r²SCAN gives LaScC [Pmmn] (remark: doubtful) a Drude ħω_p (rms average over x, y and z) of 1.831 eV.
GGA-PBEsol gives ScZr3O [Pm-3m] a Drude ħω_p (rms average over x, y and z) of 4.437 eV, a direction-averaged ρλ of 9.394 10⁻¹⁶ Ω m², a Poisson's ratio (Voigt–Reuss–Hill average) of 0.280, a polycrystalline longitudinal elastic wave velocity vl of 5.895 km s⁻¹, an isotropic aggregate VS of 3.259 km s⁻¹ and a Debye temperature ΘD from the average sound velocity of 411.3 K.
r²SCAN gives TiPtAuCu [I-4m2] a Drude ħω_p (rms average over x, y and z) of 1.959 eV, a ħω_p,ab of 2.292 eV, a c-axis Drude plasma frequency of 1.000 eV, a direction-averaged ρλ of 47.32 10⁻¹⁶ Ω m², a basal-plane ρλ of 37.01 10⁻¹⁶ Ω m² and a ρλ product along [001] of 106.8 10⁻¹⁶ Ω m².
GGA-PBEsol predicts that Hf2NbC2 [R-3m] has a Drude ħω_p (rms average over x, y and z) of 3.781 eV, a ħω_p,ab of 3.786 eV, a c-axis Drude plasma frequency of 3.772 eV, a direction-averaged ρλ of 12.70 10⁻¹⁶ Ω m², a basal-plane ρλ of 12.00 10⁻¹⁶ Ω m² and a ρλ product along [001] of 14.40 10⁻¹⁶ Ω m².
r²SCAN predicts that Mg2Pt [I4/mcm] has a Drude ħω_p (rms average over x, y and z) of 4.420 eV, a ħω_p,ab of 4.788 eV, a c-axis Drude plasma frequency of 3.574 eV, a direction-averaged ρλ of 19.68 10⁻¹⁶ Ω m², a basal-plane ρλ of 16.92 10⁻¹⁶ Ω m² and a ρλ product along [001] of 29.23 10⁻¹⁶ Ω m².
GGA-PBEsol gives Zr3InB [Pm-3m] a Drude ħω_p (rms average over x, y and z) of 3.329 eV, a direction-averaged ρλ of 16.79 10⁻¹⁶ Ω m², a Poisson's ratio (Voigt–Reuss–Hill average) of 0.224, a polycrystalline longitudinal elastic wave velocity vl of 5.855 km s⁻¹, an isotropic aggregate VS of 3.490 km s⁻¹ and a Debye temperature ΘD from the average sound velocity of 426.2 K.
GGA-PBEsol gives HfNi4Cu [F-43m] a Drude ħω_p (rms average over x, y and z) of 3.764 eV, a direction-averaged ρλ of 11.82 10⁻¹⁶ Ω m², a Poisson's ratio (Voigt–Reuss–Hill average) of 0.299, a polycrystalline longitudinal elastic wave velocity vl of 5.526 km s⁻¹, an isotropic aggregate VS of 2.959 km s⁻¹ and a Debye temperature ΘD from the average sound velocity of 429.0 K.
GGA-PBEsol gives BaGa2Ge2 [I4/mmm] a Drude ħω_p (rms average over x, y and z) of 5.508 eV, a ħω_p,ab of 5.703 eV, a c-axis Drude plasma frequency of 5.096 eV, a direction-averaged ρλ of 14.22 10⁻¹⁶ Ω m², a basal-plane ρλ of 13.79 10⁻¹⁶ Ω m² and a ρλ product along [001] of 15.18 10⁻¹⁶ Ω m².
GGA-PBEsol gives ZrRhAuZn [I-4m2] (remark: doubtful: two programs disagree under PBEsol) a Drude ħω_p (rms average over x, y and z) of 1.745 eV, a c-axis Drude plasma frequency of 1.396 eV and a ρλ product along [001] of 64.10 10⁻¹⁶ Ω m².
r²SCAN predicts that MgPd2 [Fd-3m] has a Drude ħω_p (rms average over x, y and z) of 6.283 eV and a direction-averaged ρλ of 8.540 10⁻¹⁶ Ω m².
GGA-PBEsol predicts that Hf2TiRh3 [P4/mmm] (remark: doubtful: two programs disagree under PBEsol) has a Drude ħω_p (rms average over x, y and z) of 4.716 eV, a c-axis Drude plasma frequency of 3.256 eV, a direction-averaged ρλ of 9.320 10⁻¹⁶ Ω m² and a ρλ product along [001] of 17.71 10⁻¹⁶ Ω m².
GGA-PBEsol gives Al2NP [P-4m2] (-2.4% uniaxial strain along [100], other dimensions held) a Drude ħω_p (rms average over x, y and z) of 2.102 eV, a direction-averaged ρλ of 54.28 10⁻¹⁶ Ω m², an E_strain of 5.173 meV per atom and a uniaxial tensile stress (negative in compression) of -4.760 GPa.